First-principles data

Task: estimate the r2SCAN result for HfFeNi2B2 (hafnium iron nickel boride) (space group Cmmm, no. 65).
Answer: maximum local moment m_max 0.98 Bohr magnetons, net magnetization 0.00 T, abs((N_↑ − N_↓)/(N_↑ + N_↓)) at E_F 0.0 % and ferromagnetic stabilization energy relative to the lowest competing magnetic order -26 meV per magnetic atom

Q: What does r2SCAN give for Ta2Co2NiSi (tantalum cobalt nickel silicide) (space group C2/m, no. 12)?
A: The maximum local moment m_max is 0.37 Bohr magnetons, the net magnetization is 0.21 T, the abs((N_↑ − N_↓)/(N_↑ + N_↓)) at E_F is 16 % and the ferromagnetic stabilization energy relative to the lowest competing magnetic order is 13 meV per magnetic atom.

Task: estimate the r²SCAN+U result for BeCr12GeO21 (space group R-3, no. 148).
Answer: maximum local moment m_max 2.38 Bohr magnetons, net magnetization 0.00 T and ferromagnetic stabilization energy relative to the lowest competing magnetic order -42 meV per magnetic atom

Task: estimate the r2SCAN result for Hf2PtAl3 intermetallic (space group P6_3/mmc, no. 194) (remark: the magnetic order is undecided).
Answer: maximum local moment m_max 0.17 Bohr magnetons, net magnetization 0.07 T, abs((N_↑ − N_↓)/(N_↑ + N_↓)) at E_F 11 % and ferromagnetic stabilization energy relative to the lowest competing magnetic order 1 meV per magnetic atom

Task: estimate the r²SCAN+U+rVV10 result for PbVO3 (space group P4mm).
Answer: maximum local moment m_max 0.71 Bohr magnetons, net magnetization 0.00 T and ferromagnetic stabilization energy relative to the lowest competing magnetic order -19 meV per magnetic atom

Q: What does r2SCAN give for BaTiS2 (barium titanium sulfide) (space group P2_1/m, no. 11)?
A: The maximum local moment m_max is 1.00 Bohr magnetons, the net magnetization is 0.00 T, the abs((N_↑ − N_↓)/(N_↑ + N_↓)) at E_F is 0.0 % and the ferromagnetic stabilization energy relative to the lowest competing magnetic order is -358 meV per magnetic atom.

Q: What does r²SCAN+U+rVV10 give for barium chromate(V) (Ba3Cr2O8) (space group C2, no. 5)?
A: The maximum local moment m_max is 0.77 Bohr magnetons, the net magnetization is 0.12 T and the ferromagnetic stabilization energy relative to the lowest competing magnetic order is 1 meV per magnetic atom.

Task: estimate the r²SCAN+U result for Ni2Fe3F10 (nickel iron fluoride) (space group C2/m, no. 12).
Answer: maximum local moment m_max 3.45 Bohr magnetons, net magnetization 0.00 T and ferromagnetic stabilization energy relative to the lowest competing magnetic order -16 meV per magnetic atom

Q: What does r2SCAN give for LiMnVF6 (lithium manganese vanadium fluoride) (space group P4_2nm, no. 102)?
A: The maximum local moment m_max is 4.20 Bohr magnetons, the net magnetization is 0.00 T and the ferromagnetic stabilization energy relative to the lowest competing magnetic order is -28 meV per magnetic atom.

Q: What does r2SCAN give for KCr2SbO6 (space group P63/mcm)?
A: The maximum local moment m_max is 2.43 Bohr magnetons, the net magnetization is 0.00 T and the ferromagnetic stabilization energy relative to the lowest competing magnetic order is -7.5 meV per magnetic atom.

Q: What does r²SCAN+U give for BaFeO4Si (space group Pm, no. 6)?
A: The maximum local moment m_max is 3.25 Bohr magnetons, the net magnetization is 0.00 T and the ferromagnetic stabilization energy relative to the lowest competing magnetic order is -38 meV per magnetic atom.

Task: estimate the r²SCAN+rVV10 result for K2BaCrCl6 (space group P-1).
Answer: maximum local moment m_max 3.39 Bohr magnetons, net magnetization 0.00 T and ferromagnetic stabilization energy relative to the lowest competing magnetic order -5.6 meV per magnetic atom

Q: What does r2SCAN give for ferric oxyhydroxide (FeO(OH)) (space group Pca2_1, no. 29)?
A: The maximum local moment m_max is 3.77 Bohr magnetons, the net magnetization is 0.00 T and the ferromagnetic stabilization energy relative to the lowest competing magnetic order is -249 meV per magnetic atom.
In the lab, FeO(OH) (α (goethite), Pnma) shows an ordered moment of 4 μB (for Fe). In the lab, FeO(OH) (goethite, Pnma) shows a saturation magnetisation of 0.0025 T (weak parasitic ferromagnetism, approximate).

Task: estimate the r2SCAN result for lithium tetrafluoronickelate(II) (Li2NiF4) (space group P1, no. 1).
Answer: maximum local moment m_max 1.70 Bohr magnetons, net magnetization 0.20 T and ferromagnetic stabilization energy relative to the lowest competing magnetic order -19 meV per magnetic atom

Task: estimate the r²SCAN+U result for Na2WCl6 (sodium tungsten chloride) (space group P2_1/c, no. 14).
Answer: maximum local moment m_max 1.27 Bohr magnetons, net magnetization 0.00 T and ferromagnetic stabilization energy relative to the lowest competing magnetic order -1 meV per magnetic atom

Task: estimate the r²SCAN+rVV10 result for cesium hexachlororuthenate (Cs2RuCl6) (space group Fm-3m, no. 225).
Answer: maximum local moment m_max 1.36 Bohr magnetons, net magnetization 0.09 T and ferromagnetic stabilization energy relative to the lowest competing magnetic order 1 meV per magnetic atom